{"formula": "amorphous Ni–Mg–Si (69 at.% Ni, 12 at.% Mg and 19 at.% Si)", "xc": "r2SCAN meta-GGA", "remark": "a learned potential made the glass; the density missed its lab check", "mean coordination by solid-angle shells": 12.070, "mean bond length by solid-angle shells [Å]": 2.531}
{"formula": "amorphous Ni34Zr25Ti24P17", "xc": "r2SCAN meta-GGA", "remark": "a learned potential made the glass; the density missed its lab check", "mean coordination by solid-angle shells": 11.683, "mean bond length by solid-angle shells [Å]": 2.776}
{"formula": "amorphous Co60B25Ti15", "xc": "r2SCAN meta-GGA", "remark": "a learned potential made the glass; the density missed its lab check", "mean coordination by solid-angle shells": 11.905, "mean bond length by solid-angle shells [Å]": 2.425}
{"formula": "amorphous Co–Zr–B (68 at.% Co, 17 at.% Zr and 15 at.% B)", "xc": "r2SCAN meta-GGA", "remark": "a learned potential made the glass; the density missed its lab check", "mean coordination by solid-angle shells": 11.993, "mean bond length by solid-angle shells [Å]": 2.55}
{"formula": "amorphous Fe–Y–Co–Ga (48 at.% Fe, 19 at.% Y, 17 at.% Co and 16 at.% Ga)", "xc": "r2SCAN meta-GGA", "remark": "a learned potential made the glass; the density missed its lab check", "mean coordination by solid-angle shells": 12.005, "mean bond length by solid-angle shells [Å]": 2.782}
{"formula": "amorphous Ti–Zr–Pt–W (59 at.% Ti, 24 at.% Zr, 11 at.% Pt and 6 at.% W)", "xc": "r2SCAN meta-GGA", "remark": "a learned potential made the glass; the density missed its lab check", "mean coordination by solid-angle shells": 12.390, "mean bond length by solid-angle shells [Å]": 2.968}
{"formula": "amorphous Zr–Cu–Ti–B (53 at.% Zr, 13 at.% Cu, 6 at.% Ti and 28 at.% B)", "xc": "r2SCAN meta-GGA", "remark": "a learned potential made the glass; the density missed its lab check", "mean coordination by solid-angle shells": 11.440, "mean bond length by solid-angle shells [Å]": 2.835}
{"formula": "amorphous Co–Fe–Y (45 at.% Co, 36 at.% Fe and 19 at.% Y)", "xc": "r2SCAN meta-GGA", "remark": "a learned potential made the glass; the density missed its lab check", "mean coordination by solid-angle shells": 12.125, "mean bond length by solid-angle shells [Å]": 2.738}
{"formula": "amorphous Co64P22Nb14", "xc": "r2SCAN meta-GGA", "remark": "a learned potential made the glass; the density missed its lab check", "mean coordination by solid-angle shells": 12.010, "mean bond length by solid-angle shells [Å]": 2.551}
{"formula": "amorphous Co89Nb11", "xc": "r2SCAN meta-GGA", "remark": "a learned potential made the glass; the density missed its lab check", "mean coordination by solid-angle shells": 12.600, "mean bond length by solid-angle shells [Å]": 2.565}
{"formula": "amorphous Fe–Ta–Y–B (56 at.% Fe, 16 at.% Ta, 13 at.% Y and 15 at.% B)", "xc": "r2SCAN meta-GGA", "remark": "a learned potential made the glass; the density missed its lab check", "mean coordination by solid-angle shells": 11.650, "mean bond length by solid-angle shells [Å]": 2.684}
{"formula": "amorphous Co69Zr16B15", "xc": "r2SCAN meta-GGA", "remark": "a learned potential made the glass; the density missed its lab check", "mean coordination by solid-angle shells": 12.055, "mean bond length by solid-angle shells [Å]": 2.545}
{"formula": "amorphous Fe40B35Co25", "xc": "r2SCAN meta-GGA", "remark": "a learned potential made the glass; the density missed its lab check", "mean coordination by solid-angle shells": 11.755, "mean bond length by solid-angle shells [Å]": 2.358}
{"formula": "amorphous Fe62B20C9Co9", "xc": "r2SCAN meta-GGA", "remark": "a learned potential made the glass; the density missed its lab check", "mean coordination by solid-angle shells": 11.670, "mean bond length by solid-angle shells [Å]": 2.406}
{"formula": "amorphous Cu–Y (57 at.% Cu and 43 at.% Y)", "xc": "r2SCAN meta-GGA", "remark": "a learned potential made the glass; the density missed its lab check", "mean coordination by solid-angle shells": 11.573, "mean bond length by solid-angle shells [Å]": 3.026}
{"formula": "amorphous Co–Y–P (71 at.% Co, 11 at.% Y and 18 at.% P)", "xc": "r2SCAN meta-GGA", "remark": "a learned potential made the glass; the density missed its lab check", "mean coordination by solid-angle shells": 11.750, "mean bond length by solid-angle shells [Å]": 2.603}
{"formula": "amorphous Fe–Y–B (56 at.% Fe, 21 at.% Y and 23 at.% B)", "xc": "r2SCAN meta-GGA", "remark": "a learned potential made the glass; the density missed its lab check", "mean coordination by solid-angle shells": 11.270, "mean bond length by solid-angle shells [Å]": 2.655}
{"formula": "amorphous Co83Nb6Ta6Zr5", "xc": "r2SCAN meta-GGA", "remark": "a learned potential made the glass; the density missed its lab check", "mean coordination by solid-angle shells": 12.575, "mean bond length by solid-angle shells [Å]": 2.598}
{"formula": "amorphous Fe–Nb–B (82 at.% Fe, 5 at.% Nb and 13 at.% B)", "xc": "r2SCAN meta-GGA", "remark": "a learned potential made the glass; the density missed its lab check", "mean coordination by solid-angle shells": 12.320, "mean bond length by solid-angle shells [Å]": 2.533}
{"formula": "amorphous Ti–Zn–N (67 at.% Ti, 16 at.% Zn and 17 at.% N)", "xc": "r2SCAN meta-GGA", "remark": "a learned potential made the glass; the density missed its lab check", "mean coordination by solid-angle shells": 11.356, "mean bond length by solid-angle shells [Å]": 2.738}
{"formula": "amorphous Ni–Zr (51 at.% Ni and 49 at.% Zr)", "xc": "r2SCAN meta-GGA", "remark": "a learned potential made the glass; the density missed its lab check", "mean coordination by solid-angle shells": 12.133, "mean bond length by solid-angle shells [Å]": 2.857}
{"formula": "amorphous Ti–Ni–Y (58 at.% Ti, 36 at.% Ni and 6 at.% Y)", "xc": "r2SCAN meta-GGA", "remark": "a learned potential made the glass; the density missed its lab check", "mean coordination by solid-angle shells": 12.227, "mean bond length by solid-angle shells [Å]": 2.791}
{"formula": "amorphous Fe–Co–Ta–B (47 at.% Fe, 19 at.% Co, 5 at.% Ta and 29 at.% B)", "xc": "r2SCAN meta-GGA", "remark": "a learned potential made the glass; the density missed its lab check", "mean coordination by solid-angle shells": 11.975, "mean bond length by solid-angle shells [Å]": 2.423}
{"formula": "amorphous Fe63B25Zr12", "xc": "r2SCAN meta-GGA", "remark": "a learned potential made the glass; the density missed its lab check", "mean coordination by solid-angle shells": 11.900, "mean bond length by solid-angle shells [Å]": 2.53}